DFT results

Within r2SCAN+rVV10 on rev-vdW-DF2 geometries, an ordered monolayer of the sulfonic acid C6H6O3S (R-SO3H → RSO3* + ½ H2, R = phenyl) on clean tantalum (110) surface (remark: this kind of calculation missed its lab check; at one density or more, a packing with broken molecules is lower, so the layer may not last; at one density or more, a ring has leant over, and binds through its carbons) is found to have a surface coverage that minimizes the energy per molecule (out of 3.72, 4.35 and 5.21) of 3.72 molecules/nm². Within optB88-vdW on rev-vdW-DF2 geometries, an ordered monolayer of the carboxylic acid C13H26O2 (R-COOH → RCOO* + ½ H2, R = dodecyl) on clean iridium (111) surface (remark: this kind of calculation missed its lab check) is found to have a surface coverage that minimizes the energy per molecule (out of 3.93, 4.49 and 5.24) of 4.49 molecules/nm². An ordered monolayer of the sulfonic acid C12H26O3S (R-SO3H → RSO3* + H*, R = dodecyl, H* on a surface anion) on clean hexagonal La2O3(0001) slab was studied in optB88-vdW on rev-vdW-DF2 geometries (remark: this kind of calculation missed its lab check; at one density or more, includes a rearrangement of the surface), where its surface coverage that minimizes the energy per molecule (out of 2.99, 3.74 and 4.99) equals 3.74 molecules/nm². Within BEEF-vdW on rev-vdW-DF2 geometries, an ordered monolayer of the phosphonic acid C18H39O3P (R-PO(OH)2 → RPO3H* + H*, R = octadecyl, H* on a surface anion) on bare GaN(10-10) (remark: this kind of calculation missed its lab check; at one density or more, protons moved, so the layer isn't quite the equation's product) is found to have a surface coverage that minimizes the energy per molecule (out of 2.43, 3.04 and 4.06) of 2.43 molecules/nm². An ordered monolayer of the thiol C10H5F17S (R-SH → RS* + ½ H2, R = 1H,1H,2H,2H-perfluorodecyl) on bare CoSi2(111), ending in a Si-Co-Si trilayer was studied in BEEF-vdW on rev-vdW-DF2 geometries (remark: this kind of calculation missed its lab check), where its surface coverage that minimizes the energy per molecule (out of 2.34, 2.73 and 3.28) equals 2.73 molecules/nm². Within BEEF-vdW on rev-vdW-DF2 geometries, an ordered monolayer of the thiol C6H6S (R-SH → RS* + H*, R = phenyl, H* on a surface anion) on adsorbate-free MgO(100) (remark: this kind of calculation missed its lab check; at one density or more, protons moved, so the layer isn't quite the equation's product) is found to have a surface coverage that minimizes the energy per molecule (out of 3.25, 3.79 and 4.55) of 3.79 molecules/nm². Within r2SCAN+rVV10 on rev-vdW-DF2 geometries, an ordered monolayer of the alcohol C8H18O (R-OH → RO* + ½ H2, R = octyl) on clean platinum (111) surface (remark: this kind of calculation missed its lab check) is found to have a surface coverage that minimizes the energy per molecule (out of 3.75, 4.28 and 5) of 3.75 molecules/nm². Within r2SCAN+rVV10 on rev-vdW-DF2 geometries, an ordered monolayer of the alcohol C12H26O (R-OH → RO* + H*, R = dodecyl, H* on a surface anion) on bare β-Ga2O3(010) (remark: this kind of calculation missed its lab check; at one density or more, includes a rearrangement of the surface) is found to have a surface coverage that minimizes the energy per molecule (out of 1.46, 2.91 and 4.37) of 1.46 molecules/nm². Within optB88-vdW on rev-vdW-DF2 geometries, an ordered monolayer of the carboxylic acid C11H5F17O2 (R-COOH → RCOO* + ½ H2, R = 1H,1H,2H,2H-perfluorodecyl) on bare Rh(111) (remark: this kind of calculation missed its lab check) is found to have a surface coverage that minimizes the energy per molecule (out of 2.3, 2.68 and 3.22) of 2.68 molecules/nm². An ordered monolayer of the carboxylic acid C5H10O2 (R-COOH → RCOO* + H*, R = butyl, H* on a surface anion) on adsorbate-free AlN(10-10) was studied in r2SCAN+rVV10 on rev-vdW-DF2 geometries (remark: this kind of calculation missed its lab check), where its surface coverage that minimizes the energy per molecule (out of 2.59, 3.24 and 4.32) equals 3.24 molecules/nm². An ordered monolayer of the thiol C6H6S (R-SH → RS* + ½ H2, R = phenyl) on adsorbate-free NiAl(110) was studied in optB88-vdW on rev-vdW-DF2 geometries (remark: this kind of calculation missed its lab check), where its grafting density that minimizes the energy per molecule (candidates 3.46 and 4.33) equals 3.46 molecules/nm². Within r2SCAN+rVV10 on rev-vdW-DF2 geometries, an ordered monolayer of the phosphonic acid C2H7O3P (R-PO(OH)2 → RPO3H* + ½ H2, R = ethyl) on clean gold (111) surface (remark: this kind of calculation missed its lab check; without the herringbone reconstruction) is found to have a surface coverage that minimizes the energy per molecule (out of 3.43, 3.92 and 4.58) of 4.58 molecules/nm². An ordered monolayer of the carboxylic acid C13H10O2 (R-COOH → RCOO* + ½ H2, R = biphenyl-4-yl) on clean aluminum (111) surface was studied in r2SCAN+rVV10 on rev-vdW-DF2 geometries (remark: this kind of calculation missed its lab check), where its surface coverage that minimizes the energy per molecule (out of 3.63, 4.15 and 4.84) equals 4.84 molecules/nm². Within BEEF-vdW on rev-vdW-DF2 geometries, an ordered monolayer of the sulfonic acid C12H26O3S (R-SO3H → RSO3* + H*, R = dodecyl, H* on a surface anion) on adsorbate-free RuO2(110) (remark: this kind of calculation missed its lab check; r2SCAN+rVV10's magnetism here may be an artefact; at one density or more, not every molecule is bonded to the surface; at one density or more, protons moved, so the layer isn't quite the equation's product; at one density or more, without spin, though the layer may be magnetic) is found to have a surface coverage that minimizes the energy per molecule (out of 2.55, 3.4 and 5.1) of 2.55 molecules/nm². An ordered monolayer of the amine C12H27N (R-NH2 → RNH2*, R = dodecyl) on bare tetragonal SrTiO3(001), TiO2-ended was studied in rev-vdW-DF2 (remark: this kind of calculation missed its lab check), where its grafting density that minimizes the energy per molecule (candidates 3.3 and 4.95) equals 3.30 molecules/nm². An ordered monolayer of the carboxylic acid C12H24O3 (R-COOH → RCOO* + ½ H2, R = 11-hydroxyundecyl) on bare Ag(111) was studied in optB88-vdW on rev-vdW-DF2 geometries (remark: this kind of calculation missed its lab check), where its surface coverage that minimizes the energy per molecule (out of 3.97, 4.63 and 5.56) equals 5.56 molecules/nm². Within rev-vdW-DF2, an ordered monolayer of the carboxylic acid C11H5F17O2 (R-COOH → RCOO* + ½ H2, R = 1H,1H,2H,2H-perfluorodecyl) on bare θ-TaN(0001), ending in Ta (remark: this kind of calculation missed its lab check; at one density or more, a carboxylate has bent over, and binds through its carbon too) is found to have a surface coverage that minimizes the energy per molecule (out of 2.69, 3.36 and 3.84) of 3.36 molecules/nm².